First-principles data

isolated slab with 8 metal-atom layers built from bulk ferroelectric Pca21 HfO₂ in the (011) orientation, polar axis c, with 1 NH3 taken up on each face per 37 Å² cell by PBEsol on r²SCAN+rVV10 geometries (remark: not checked against measurements; includes the effect of the field from its faces' net charge; the bare film is only metastable; it may have no barrier to the lower form; only metastable) → energy change from the bare film (per NH3 taken up, negative if favorable) -1.287 eV
a free-standing (001) film of 6 cation layers cut from polar orthorhombic (Pca21) Hf0.5Zr0.5O2, polar axis c, Hf and Zr in alternate planes, 1×2 cell, with 2 × (OH⁻ added on the positive face and H⁺ added on the negative face) per 53 Å² cell by HSE06 on r²SCAN+rVV10 geometries (remark: not checked against measurements; rough, as the bare film leaves this phase) → energy change from the bare film (per pair of charges put on the faces, taking up H2O, negative if favorable) -0.626 eV
freestanding (001)-oriented monoclinic ZrO₂ (P21/c) thin film with a thickness of 2 cation layers, with 2 H2O taken up on each face per 27 Å² cell by one-shot HSE06 on r²SCAN+rVV10 orbitals and geometries (remark: the same calculation in r2SCAN+rVV10 missed its lab check; the bare film is only metastable) → energy change from the bare film (per H2O taken up, negative if favorable) -1.398 eV